Computed values

r2SCAN with HSE06 band edges gives Al replacing Zn in ZnInGaO₄ (space group Cmcm) (at the chemical potential limit most favorable to the defect) (remark: further charges may be stable) a formation energy with Fermi level in mid gap of -0.69 eV.
r2SCAN+rVV10 with HSE06 band edges gives Cc Cu2SiSe3(010) on Fm-3m PbSe(110) (remark: this method missed its lab check) a valence offset (film less substrate) of 0.18 eV and a conduction offset (film less substrate) of 1.44 eV.
r²SCAN predicts that Pt₂Cu₂Zn₇ (space group Imm2) has a field gradient Vzz (Pt) of -12.6 ×10²¹ V/m² and a field gradient's asymmetry (Pt) of 0.80.
r²SCAN predicts that KNaAl₂O(AsO₄)₂ (space group Pnma) (at T = 300 K) has a median free path (heat carriers) of 1.1 nm.
r2SCAN+rVV10 shifted to the HSE06 gap predicts that C₁₇H₁₁NO (space group P-1) has a Abbe number of 7.2.
r2SCAN+rVV10 gives Rb3Ce3CrSe8 (space group R-3m) an electrons per atom (filled shells, Ce 4f) of 1.1 and a band centre from the Fermi level (filled shells, Ce 4f) of -0.53 eV.
r2SCAN+SOC gives Ni₆CuSb (space group P-6m2) a magnetic anisotropy constant of 0.28 MJ/m³ and a magnetic anisotropy energy of 0.027 meV per magnetic atom.
r²SCAN predicts that the 197Au nuclear gamma resonance (NGR) spectrum of TaAuZn₂ (space group P4mm) has a quadrupole splitting (Au) of -0.65 mm/s, a field gradient Vzz (Au) of -6.08 ×10²¹ V/m² and a field gradient's asymmetry (Au) of 0.00.
r²SCAN predicts that YAuO₃ (space group P2₁/m) has a field gradient Vzz (Au) of -17.5 ×10²¹ V/m², a field gradient's asymmetry (Au) of 0.74, a quadrupole coupling size (Au) of 232 MHz and a highest NQR line (Au) of 126 MHz.
r2SCAN+rVV10 predicts that VOF3 (space group P21/c) has a rms displacement at 298 K (V, a) of 0.090 Å, a rms displacement at 298 K (V, b) of 0.085 Å, a rms displacement at 298 K (V, c) of 0.101 Å, a rms displacement at 298 K (O, a) of 0.104 Å, a rms displacement at 298 K (O, b) of 0.097 Å and a rms displacement at 298 K (O, c) of 0.122 Å.
r²SCAN gives ZnH2Se2O8 (space group P21/c) (at 300 K) a four phonon percent of heat carrying phonons scattering of 12 and a tunnelling percent of conductivity of 21.
r2SCAN+rVV10 gives CdIrBr₆ (space group C2/m) a calculated band gap with spin-orbit coupling of 0.35 eV.
r2SCAN+rVV10 gives Ba₄IrAuBr₂ (space group P2/m) a field gradient Vzz (Ir) of -6.04 ×10²¹ V/m², a field gradient's asymmetry (Ir) of 0.41, a quadrupole coupling size (Ir) of 119 MHz, a highest NQR line (Ir) of 61.3 MHz, a field gradient Vzz (Au) of 13.0 ×10²¹ V/m² and a field gradient's asymmetry (Au) of 0.99.
r2SCAN+rVV10 with HSE06 band edges gives CaH₂ (001)/cubic C (110) (remark: this method missed its lab check) a valence offset (film less substrate) of -0.31 eV and a conduction offset (film less substrate) of -1.55 eV.
HSE06 predicts that an O monovacancy in orthorhombic InVO₄ (site (0, 0.25, 0.05), multiplicity 8, Wyckoff letter f) has a transition level above valence band (+2/+1) of 2.50 eV and a transition level below conduction band (+2/+1) of 2.21 eV.
r2SCAN+rVV10 predicts that a-Si:H (12 at.% H, density 2.167 g/cm³) (remark: a learned potential made the glass) has a mean coordination of 3.988.
r²SCAN predicts that a neutral Ru monovacancy in Tb₂Ru₂O₇ (space group Fd-3m) (under ruthenium-rich conditions) (remark: ends as Tb on Ru's site beside a vacancy of Tb) has a change of net moment without 4f moments of 2 μB.
r²SCAN gives Y₂MgFe (space group P4/mmm) a plasma frequency of 3.32 eV, a rms Fermi velocity of 3.94 ×10⁵ m/s, a resistivity times mean free path of 20.5 ×10⁻¹⁶ Ω m², a lowest plasma frequency of 2.73 eV, a highest plasma frequency of 3.58 eV and a resistivity times mean free path along best axis of 18.3 ×10⁻¹⁶ Ω m².
r²SCAN gives the 193Ir Mössbauer spectrum of Ti3NiIr2ZnAl2 (space group Amm2) a quadrupole splitting (Ir) of 2.76 mm/s, a field gradient Vzz (Ir) of 17.8 ×10²¹ V/m² and a field gradient's asymmetry (Ir) of 0.17.
r2SCAN+rVV10 shifted to the HSE06 gap gives C₂₆H₂₆N₂O₃S (space group P1) an efficiency of an ideal solar cell 0.5 μm thick by direct absorption of 5.4 %.
r²SCAN predicts that La₂AuGe₃ (space group Fmmm) has a field gradient Vzz (Au) of 8.82 ×10²¹ V/m², a field gradient's asymmetry (Au) of 0.06, a quadrupole coupling size (Au) of 117 MHz and a highest NQR line (Au) of 58.4 MHz.
r2SCAN+SOC gives NiRhIrPd (space group P4mm) an orbital moments (spins along a, Ir) of 0.011 μB and an orbital moments (spins along a, Pd) of 0.024 μB.
r2SCAN+rVV10 predicts that the 197Au nuclear gamma resonance (NGR) spectrum of AuGeTe₂ (space group Pmm2) has a quadrupole splitting (Au) of 0.07 mm/s.
r2SCAN+SOC predicts that MgGa₂Se₂S₂ (space group R-3m) has a undoped conductivity over relaxation time (900 K) of 0.00012 ×10¹⁸ per Ω m s.
r2SCAN+SOC gives V₂Fe₃Pt₄ (space group C2/m) an orbital moments (spins along [1 0 0.93], V) of 0.005 μB and an orbital moments (spins along b, V) of -0.009 μB.
r2SCAN+rVV10 gives La₆RhBr₁₀ (space group P-1) an electron effective mass of 9.70 electron masses.
r2SCAN+rVV10 predicts that C₂₆H₂₂Cl₂IrN₆ (space group P-1) has a formation energy of -0.02 eV per atom.
r²SCAN predicts that Cu₂AuPSe₄ (space group I-42m) has a quadrupole coupling size (Au) of 207 MHz and a highest NQR line (Au) of 103 MHz.
r2SCAN+U+rVV10 gives InSnVF₆ (space group P1) a rms displacement along one axis at 0 K (In) of 0.051 Å, a rms displacement along one axis at 0 K (Sn) of 0.045 Å, a rms displacement along one axis at 0 K (V) of 0.046 Å and a rms displacement along one axis at 0 K (F) of 0.072 Å.
r²SCAN predicts that Ca₆IrPt (space group P-31c) has a quadrupole coupling size (Ir) of 48.9 MHz, a highest NQR line (Ir) of 24.4 MHz, a field gradient Vzz (Pt) of 2.27 ×10²¹ V/m² and a field gradient's asymmetry (Pt) of 0.00.
r2SCAN with HSE06 band edges gives Sb replacing Sn in inverse spinel Zn₂SnO₄ (space group Imma) (at the chemical potential limit most favorable to the defect) a formation energy with Fermi level at valence band top (charge 0) of 0.52 eV.
r2SCAN with HSE06 band edges predicts that Fe replacing Mg in β-MgMoO₄ (Wyckoff position 4i (0.2, 0, 0.36), at the chemical potential limit that most favours the defect) has a formation energy with Fermi level at valence band top (charge +3) of -3.05 eV and a formation energy with Fermi level at valence band top (charge 0) of 0.32 eV.